First-principles data

ilmenite-type MgGeO3 [R-3], (10-11) surface, 16.4 Å film
functional: SCAN
VBM depth below vacuum: 6.23 eV

Cs3K2AuAs2, thin film exposing the (11-20) face, thickness ≈ 9 Å, indices referred to the ordered cell, In substituted for the outermost Au
functional: HISS+SOC
VBM depth below vacuum: 2.53 eV

Sb4STe5, ultrathin sheet
functional: PBEsol
remark: doubtful
VBM depth below vacuum: 4.90 eV

rhombohedral FrRuF6 (11-20) surface [#166], t_film = 12.2 Å
functional: PBEsol
VBM depth below vacuum: 7.43 eV